- cubic Al in Fm-3m, No. 225, randomly distributed substitutional Cu on Al sites, c = 25.0/100 per lattice site: PBEsol rms displacement u_rms of atoms from their lattice sites 0.12 Å, largest eigenvalue of the strain tensor relative to the volume-matched perfect crystal, in any cell, accurate to within 2 points 0.6 %
- TiSi2 in Fddd, randomly placed In atoms on Si sites, 11.9 per 100 lattice sites, or 18% of the Si sites: PBEsol rms displacement u_rms of atoms from their lattice sites 0.14 Å, largest eigenvalue of the strain tensor relative to the volume-matched perfect crystal, in any cell, accurate to within 2 points 0.5 %